Calculated properties

transition-state theory on HSE06-D3(BJ)//r2SCAN+rVV10 run on amorphous-state AlOF, ligand transfer F* + AlCl2(CH3) → Cl* + AlFCl(CH3), which hands Cl to a top Al atom (originally bonded to 4 F and 2 O), in-plane supercell area: 1.39 nm2 (remark: r2SCAN+rVV10 missed its lab check on barriers; a lower path may exist; one site of one small amorphous model; the barrier may be largely the molecule's release from another site; the products lie above the transition state; the starting site has a lower form) finished: log10 of the rate constant of crossing the barrier in s⁻¹ (from the adsorbed state, 150 °C) = -4.6, log10 of the rate constant of crossing the barrier in s⁻¹ (from the adsorbed state, 250 °C) = -1.5, log10 of the rate constant of crossing the barrier in s⁻¹ (from the adsorbed state, 350 °C) = 0.6
HISS + one-dimensional multiphonon theory with HSE06 coupling run on β-Si3N4 (P63/m), C on Si's site next to Hf on Si's site, net spin 1 μB at charge +1 and 0 μB at charge 0, in a metastable form at charge 0 (remark: such values missed their lab check badly, and real capture can be far faster) finished: direct multiphonon capture cross-section at 300 K (hole capture at charge 0) = 2.3e-15 cm²
DFT-HSE06 run on cubic diamond (C), pair made of a substitutional Be dopant and a substitutional O dopant, ground-state configuration in each charge state finished: change in formation energy at a hydrostatic volume change of -1.5% (charge 0) = 175 meV, change in formation energy at a hydrostatic volume change of +1.5% (charge 0) = -177 meV, change in formation energy at -2% biaxial strain in the (001) plane in the most favourable orientation (charge 0) = 383 meV, change in formation energy at +2% biaxial strain in the (001) plane in the most favourable orientation (charge 0) = -441 meV, change in formation energy at -1% strain under uniaxial stress along [110] in the most favourable orientation (charge 0) = 77 meV, change in formation energy at +1% strain under uniaxial stress along [110] in the most favourable orientation (charge 0) = -128 meV
rev-vdW-DF2 run on H2O(ads) → OH(ads) + H(ads) on acetylacetonate-covered Ru(0001) (2.5 ligands/nm²), 1.59 nm² cell, acac: acetylacetonate (remark: not checked against measurements) finished: reaction energy (each species adsorbed separately) = 0.02 eV
DFT-r2SCAN run on amorphous multicomponent oxide with In, Ga and Zn cations in a mole ratio of 4:1:1, Zn atom (bonded to 4 O; 2.96 Å from the defect) at an O vacancy (charge +2; the missing O was bonded to 2 In and 1 Ga; nearest metals Ga at 2.2 Å, In at 2.3 Å, In at 2.4 Å, Zn at 3.0 Å and In at 3.0 Å) (remark: such values missed their lab check; a learned potential made the glass; includes a lasting rearrangement of the glass) finished: quadrupole coupling C_Q of ⁶⁷Zn = 27.9 MHz, field-gradient asymmetry η = 0.81
r2SCAN ΔSCF on r2SCAN+rVV10 geometries run on clean α-Al2O3(0001) slab, Cl atom (bonded to Sn; one of 2 alike) of intact adsorbed SnCl4, surface coverage 0.73 nm⁻² (remark: not checked against measurements; partly dissociated, with a bond stretched by over 18%; at best metastable, as a reacted form is lower) finished: core-level Cl 2p3/2 binding-energy shift (relative to Cl bonded to Sn in gaseous SnCl4) = -3.20 eV, initial-state part of the Cl 2p3/2 shift (relative to Cl bonded to Sn in gaseous SnCl4) = -2.13 eV, final-state (screening) part of the Cl 2p3/2 shift (relative to Cl bonded to Sn in gaseous SnCl4) = -1.07 eV
r2SCAN + Landauer transport run on Ru at the Σ5 [001] symmetric tilt grain boundary with (310) boundary plane in fcc Ir, substitutional (Ir replaced), solute loading 4.28 atoms per nm² (remark: this method missed its lab check on pure metals' clean boundaries; may not be converged) finished: specific resistance added to the clean boundary's = 0.048 fΩ m², specific resistance = 0.837 fΩ m², mean electron reflection probability = 63.1 %, Landauer conductance per area = 0.7539 ×10¹⁵ S/m²
rev-vdW-DF2//r2SCAN+rVV10 run on MgCp2 adsorbed on fluorinated anatase TiO2(101), with 5.2 terminal F and 5.2 bridging F per nm², molecularly adsorbed at 0.86 per nm² (remark: not checked against measurements; partly dissociated, with a bond stretched by over 18%; the gap nearly closes, so it's sensitive to the cell and method) finished: adsorption energy (negative if bound) = -1.23 eV
r2SCAN+rVV10 run on H-covered Ge(111) with one adatom bound to each topmost Ge, etch step (*Ge)2Ge(OH)2 + HF(g) → (*Ge)GeF(OH)2 + *GeH (HF breaking the Ge-Ge back bond; once the site has reacted with 1 H2O), lateral cell size: 1.25 nm² (remark: its k-points omit Γ, so the gap may be too wide) finished: calculated gap of the thin slab with its surface states (before the step) = 1.55 eV, calculated gap of the thin slab with its surface states (at the transition state) = 1.43 eV, calculated gap of the thin slab with its surface states (with the products adsorbed) = 1.52 eV
rev-vdW-DF2 run on reaction TiCpCl3* + H* → TiCpCl2* + HCl* on Si-terminated C54-TiSi2(111) precovered with 13.9 H per nm², periodic surface cell of 1.36 square nanometres (remark: the surface itself rearranges; may include a further rebuilding of the surface) finished: Ti-Cl distance in the transition state (breaking bond) = 3.35 Å, Cl-H distance in the transition state (forming bond) = 1.35 Å, magnitude of the transition state's imaginary frequency (rigid slab) = 32 cm-1, net Bader charge on the adsorbate in the transition state = 0.21 e, zero-point correction to the forward barrier = -0.05 eV
RPBE//r2SCAN+rVV10 run on otherwise H-covered 4H-SiC(000-1), reaction Cl* + H* → HCl(g) (recombinative desorption) at two neighbouring top atoms (C-Cl and C-H), 0.98 nm² cell (remark: r2SCAN+rVV10 missed its lab check on barriers; its electronic state is in doubt; the saddle may be that of another motion) finished: reverse barrier (largest rise from a minimum to a saddle) = 0.03 eV
RPBE run on SnO2 (#136), rutile-type, [110] uniaxial tension, all other stress components relaxed (remark: the same calculation in r2SCAN missed its lab check; in r2SCAN an instability sets in before the peak) finished: ideal tensile strength (first peak of the true stress) = 17.8 GPa
LAK with a full core hole on r2SCAN geometries run on a-InZnO (In:Zn = 2:1), O atom (of a hydroxyl; neighbours Zn at 2.12 Å (which has 4 O), In at 2.13 Å (5 O), In at 2.25 Å (6 O); H at 1.023 Å; 1.02 Å from the defect) at interstitial H (charge +1; as a hydroxyl; nearest metals In at 2.6 Å, In at 2.7 Å, In at 2.7 Å, Zn at 2.8 Å and In at 2.9 Å), 1 eV line broadening, absolute energy scale set by the measured peak of ZnO (remark: not checked against measurements; a learned potential made the glass; includes a lasting rearrangement of the glass) finished: peak cross-section of the O K-edge absorption (1st of 2 peaks) = 0.95 Mb, peak cross-section of the O K-edge absorption (2nd of 2 peaks) = 1.17 Mb
DFT-HSE06 run on cubic GaP, pair made of Cd on the Ga site and Cd on the Ga site, ground-state configuration in each charge state (remark: not checked against measurements) finished: relaxation volume (charge -1, Fermi level at the valence band top) = 17.7 Å³, relaxation volume (charge -1, Fermi level at the conduction band bottom) = 20.9 Å³, slope of the formation energy with tensile biaxial strain in the (001) plane (charge -1, Fermi level at the valence band top, minimum over orientations) = -134 meV/%, slope of the formation energy with tensile biaxial strain in the (001) plane (charge -1, Fermi level at the valence band top, maximum over orientations) = -64 meV/%, slope of the formation energy with tensile strain under uniaxial stress along [110] (charge -1, Fermi level at the valence band top, minimum over orientations) = -75 meV/%, slope of the formation energy with tensile strain under uniaxial stress along [110] (charge -1, Fermi level at the valence band top, maximum over orientations) = 13 meV/%
RPBE run on single Zr adatom on the Cu(110) surface (remark: the same calculation in r2SCAN+rVV10 missed its lab check on metal adatoms; the adatom is metastable, as it's lower once it enters or rearranges the surface) finished: adsorption energy from the free atom (negative if bound) = -4.412 eV
DFT-r2SCAN run on vacant O site near the interface of SiO2 on both polar faces of GaN, 3.0 Å into the amorphous SiO2 from interface 1, the Ga face, (0001), of GaN against SiO2, total charge 0, reaction: among the atoms of Si-Si + a free H atom, a step that breaks Ga-O and forms Si-H (remark: one path at one site in one model; a more direct path may be much lower; the start was held apart, and is no minimum; a doubtful saddle; no saddle lies above both ends; not checked against measurements) finished: forward barrier = 0.00 eV
HISS run on cubic Y2O3 (#206), Sb on the Y site, Y site, CN = 6 (O), d_avg = 2.28 Å, M = 0 μB (q = +2), 1 μB (q = +1) (remark: one charge is never the lowest (negative U); such values missed their lab check) finished: emission width at 0 K (electron capture at charge +2) = 0.46 eV
optB88-vdW on rev-vdW-DF2 geometries run on monoclinic ZrO2(-111) hydroxylated to 4.5 bridging OH nm⁻², ordered monolayer of the silanetriol C12H28O3Si (O-H* + R-Si(OH)3 → O-Si(OH)2R* + H2O, R = dodecyl), 4.51 molecules per square nanometre, with 2 in the computational cell (remark: not checked against measurements; the silanes aren't cross-linked; includes a rearrangement of the surface) finished: reaction energy per molecule (from the uncoated surface and the gas, negative if favourable) = -2.39 eV
LAK on r2SCAN geometries run on glassy Ga2O3, O atom (bonded to 2 Ga at 1.79 to 1.82 Å), defect-free quenched configuration #6 (remark: such values missed their lab check; a learned potential made the glass; the sign means little, as η is near 1) finished: quadrupole coupling C_Q of ¹⁷O = -4.34 MHz
r2SCAN+rVV10//rev-vdW-DF2 run on cyclo[CCCHCHCHCH] adsorbed on Rh(100) (remark: the same calculation in rev-vdW-DF2 missed its lab check) finished: formation energy (against CH4(g) and H2(g)) = 5.99 eV
DFT-PBEsol run on W_2 on bare La2O3(0001) (hexagonal phase), adsorption only, no surface reaction (remark: the same calculation in r2SCAN+rVV10 missed its lab check) finished: energy of the heaped or upright form less the flat-lying form = 2.14 eV
r2SCAN+rVV10 run on GaN(10-10) with each topmost Ga capped by one OH and each topmost N by one H, etch step *Ga + *NH + HF(g) + HF(g) → *Ga-F + *NH-H + HF(g) (HF splitting its H-F bond over Ga and NH, with a second HF as the proton's relay), lateral cell size: 0.99 nm² finished: change in the cell's outward dipole (after the step, with any gaseous product gone, from the surface before the step) = -0.13 e Å
r2SCAN+rVV10 run on self-supporting (101)-cut sheet of tetragonal anatase (I41/amd) TiO2 made up of 6 layers of cations, unpassivated slab, 2×1 in-plane supercell, 2 In in place of Ti and 1 missing O per 39 Å², dopants in the second cation plane (remark: this method missed its lab check) finished: segregation energy from the film's middle (negative if favorable) = -0.020 eV per In
r2SCAN-D4/SMD//B3LYP-D4 run on attack of F⁻(aq) that cleaves the In–O linkage in In(OH)2(H2O)–OSi(OH)3 (a molecular model of indium silicate), explicit solvation by 3 further H2O, 1 mol dm⁻³ etchant, mechanism in which the metal first coordinates the new ligand (remark: this method missed its lab check; includes the metal's uptake of water; the metal may hold too few waters; forms with a further bridge, which can be much lower, were left out) finished: Gibbs energy of the reactant complex relative to the separated reactants (25 °C) = -36.6 kJ/mol, Gibbs energy of the first transition state relative to the separated reactants (In-F forms, 25 °C) = -23.4 kJ/mol, Gibbs energy of the second transition state relative to the separated reactants (2 H transfers, 25 °C) = -32.2 kJ/mol, Gibbs energy of the third transition state relative to the separated reactants (In-O breaks, 25 °C) = -22.3 kJ/mol
r2SCAN + T-matrix and Boltzmann transport run on ZnTe (#216), V_Zn, defect charge -2, concentration 1e20 cm⁻³, carrier-phonon scattering not included (remark: this method missed its lab check on dopants that give free carriers; the defect's scattering is probably a little low; a lower structure may have been missed; this charge state may not be the stable one) finished: reduction of the lattice thermal conductivity at 300 K = 44 %, added thermal resistivity at 300 K = 43 m K/kW
DD-PBE0 run on an interstitial O2 molecule in amorphous In-Zn oxide (In:Zn = 1:1), mean over sites beside voids, Fermi level at the conduction band minimum, against O2 gas (remark: a learned potential made the glass; not checked against measurements, and a related check on crystals missed; without dispersion) finished: formation energy (charge 0) = 1.45 eV
DFT-PBEsol run on Mg transport along the Σ9 (114)[1-10] symmetric tilt GB in bcc Mo (remark: the same calculation in r2SCAN missed its lab check) finished: energy of the substitutional Mg above the most stable state of Mg there = 0.00 eV, energy of the pair of substitutional Mg and a vacancy on Mo sites above the most stable state of Mg there = 1.36 eV, energy of the Mg interstitial or interstitialcy above the most stable state of Mg there = 1.43 eV
DFT-PBEsol run on vacancy-compensated Er-doped Pca2₁ Hf0.5Zr0.5O2, Er on 6.25% of cation sites and vacancies on 1.56% of O sites, (111) film biaxially strained by 0%, one Hf15Zr15Er2O63 SQS, P reversal in 32 f.u., lowest path found, path unconstrained (remark: not checked against measurements) finished: switching barrier = 40.1 meV per formula unit
PBEsol on HSE06 geometries run on hafnon (HfSiO4), Y on the Hf site, charge 0, spin 1/2, about C1 symmetry, nucleus: O with 1 Si at 1.60 Å, 1 Hf at 2.14 Å and 1 Y at 2.36 Å, 2.45 Å from the atom with the most spin (remark: the defect's images may have set the spin's place) finished: isotropic ¹⁷O hyperfine coupling a = -1.95 MHz, axial ¹⁷O hyperfine coupling b (A∥ = a + 2b) = -13.2 MHz, quadrupole coupling eQVzz/h of ¹⁷O = 3.37 MHz, net spin on the atom (in its Voronoi cell) = 0.081 electrons
r2SCAN+rVV10 run on Q³ α-cristobalite SiO2(101) surface (4.9 SiOH nm⁻²), band of the O-H stretch of hydrogen-bonded OH bonded to Si (2 modes per cell) at the reacting site before the step Hf-O-H* + GaMe3 → Hf-O-GaMe2* + CH4 (earlier: HfCl4 binds at O-H and loses Cl as HCl, then H2O replaces the grafted group's Cl with OH, releasing HCl (three times)), slab model with a cell area of 1.6 nm² (remark: not checked against measurements) finished: infrared intensity (per cell, field normal to the surface) = 440 km/mol
LAK on r2SCAN geometries run on amorphous In-Zn oxide (In:Zn = 1:3), In atom (bonded to 5 O; 3.45 Å from the defect) at an O vacancy with one H 2.5 Å away (charge -1; as H on metal; the missing O was bonded to 1 In and 3 Zn; the metals nearest to the vacant site are Zn at 1.5 Å, Zn at 1.7 Å, In at 2.1 Å, Zn at 2.1 Å and Zn at 3.1 Å) (remark: such values missed their lab check, which had only other elements; a learned potential made the glass; it may ionize in a larger cell; metals trap two of the electrons, and in HSE06 such forms are almost never as stable as charge +1) finished: quadrupole coupling C_Q of ¹¹⁵In = 195 MHz
LAK on r2SCAN geometries run on amorphous multicomponent oxide with In, Ga and Zn cations in a mole ratio of 2:1:2, O atom (bonded to 3 In and 1 Zn; 3.47 Å from the defect) at an O vacancy (charge 0; the missing O was bonded to 1 Ga and 3 Zn; nearest metals Zn at 1.2 Å, Ga at 1.9 Å, Zn at 2.3 Å, Zn at 2.6 Å and Zn at 3.6 Å) (remark: such values missed their lab check; a learned potential made the glass) finished: quadrupole coupling C_Q of ¹⁷O = -1.79 MHz